Calculations on the gas-phase dissociative ionization e⁻ + BMe(OMe)2 → BMe(OMe) + OCH3⁺ (rearranged) + 2 e⁻ with r2SCAN-D4//ωB97X-D3(BJ) (remark: not checked against measurements) yield a minimum energy thermochemically required for the reaction at 0 K of 12.83 eV.